Computed values

At the r²SCAN+rVV10 level, C15H23AlSi (P-1) shows an occupied H 1s band center relative to the valence band maximum of -4.66 eV. According to r²SCAN+rVV10, Cu2Se5Sr2Th (C2/m) has an occupied Se 4p band center relative to the valence band maximum of -2.85 eV. According to r²SCAN+rVV10, AuTe2Y (Cm) has an occupied Te 5p band center relative to the valence band maximum of -2.76 eV. At the r²SCAN+rVV10 level, Rb2ThCl8 (C2/m) shows an occupied Cl 3p band center relative to the valence band maximum of -1.45 eV. According to r²SCAN+rVV10, Cl6HgMgTl2 (P2_1/c) has an occupied Cl 3p band center relative to the valence band maximum of -1.83 eV. According to r²SCAN+rVV10, BrCl5Pb (C2/c) has an occupied Cl 3p band center relative to the valence band maximum of -2.12 eV. At the r²SCAN+rVV10 level, Br3Cl4Pb2Rb3 (Imm2) shows an occupied Br 4p band center relative to the valence band maximum of -2.10 eV, a Cl 3p electron count per atom (filled states) of 5.6 and an occupied Cl 3p band center relative to the valence band maximum of -2.15 eV. At the r²SCAN+rVV10 level, Ac6AsP5 (C2/m) shows an occupied As 4p band center relative to the valence band maximum of -1.20 eV, a P 3p electron count per atom (filled states) of 3.9 and an occupied P 3p band center relative to the valence band maximum of -1.28 eV. According to r²SCAN+rVV10, GeRb2S2Te (C2/m) has an occupied Te 5s band center relative to the valence band maximum of -9.80 eV, a Te 5p electron count per atom (filled states) of 4.7, an occupied Te 5p band center relative to the valence band maximum of -1.03 eV, a S 3p electron count per atom (filled states) of 4.8 and an occupied S 3p band center relative to the valence band maximum of -2.27 eV. According to r²SCAN+rVV10, Cl8CsRb2Zr (P2/m) has an occupied Cl 3p band center relative to the valence band maximum of -2.18 eV. At the r²SCAN+U level, Br6CsNaNp (P-31c) shows an occupied Br 4p band center relative to the valence band maximum of -1.02 eV. According to r²SCAN+rVV10, AgBr5CdTl2 (Cmc2_1) has an occupied Cd 4d band center relative to the valence band maximum of -7.99 eV, a Br 4p electron count per atom (filled states) of 5.5 and an occupied Br 4p band center relative to the valence band maximum of -2.24 eV. According to r²SCAN+rVV10, AgCsS4W (P2_1/m) has an occupied S 3p band center relative to the valence band maximum of -2.45 eV. According to r²SCAN+rVV10, Y2In3PuTe6 (C2/m) has an occupied Pu 5f band center relative to the valence band maximum of -1.15 eV, a Te 5s electron count per atom (filled states) of 1.7, an occupied Te 5s band center relative to the valence band maximum of -11.29 eV, a Te 5p electron count per atom (filled states) of 4.5 and an occupied Te 5p band center relative to the valence band maximum of -2.85 eV. According to r²SCAN+rVV10, Nd2PrSe6Tl3 (C2/m) has an occupied Se 4p band center relative to the valence band maximum of -2.46 eV. At the r²SCAN+rVV10 level, LiRb2Te2Tl (Ibam) shows an occupied Te 5s band center relative to the valence band maximum of -10.08 eV, a Te 5p electron count per atom (filled states) of 5.0 and an occupied Te 5p band center relative to the valence band maximum of -1.62 eV. At the r²SCAN+rVV10 level, Cl6LaMgRb (P-31c) shows an occupied Cl 3p band center relative to the valence band maximum of -0.84 eV. At the r²SCAN+rVV10 level, Tl3AcSb2Te6 (C2/m) shows an occupied Te 5p band center relative to the valence band maximum of -2.04 eV. According to r2SCAN, As6Ca3Ce2Ti (C2/m) has an occupied As 4s band center relative to the valence band maximum of -9.77 eV, an As 4p electron count per atom (filled states) of 4.1 and an occupied As 4p band center relative to the valence band maximum of -1.71 eV. According to r²SCAN+rVV10, Br6LaNa2Rb (R3) has an occupied Br 4p band center relative to the valence band maximum of -0.87 eV. According to r²SCAN+rVV10, KRbSSiTe2 (C2/m) has an occupied Te 5s band center relative to the valence band maximum of -9.90 eV, a Te 5p electron count per atom (filled states) of 4.8, an occupied Te 5p band center relative to the valence band maximum of -1.12 eV, a S 3p electron count per atom (filled states) of 4.7 and an occupied S 3p band center relative to the valence band maximum of -3.35 eV. According to r²SCAN+rVV10, GeKLaSe4 (P2_1) has an occupied Ge 4s band center relative to the valence band maximum of -9.39 eV, a Ge 4p electron count per atom (filled states) of 2.3, a Se 4p electron count per atom (filled states) of 4.6 and an occupied Se 4p band center relative to the valence band maximum of -1.81 eV. According to r²SCAN+U+rVV10, I6In2MnPb (R3) has an occupied In 5s band center relative to the valence band maximum of -2.49 eV, an In 5p electron count per atom (filled states) of 0.9, an I 5p electron count per atom (filled states) of 5.4 and an occupied I 5p band center relative to the valence band maximum of -1.91 eV. At the r²SCAN+rVV10 level, AlBr2CuI2 (C2) shows an occupied Br 4p band center relative to the valence band maximum of -3.39 eV.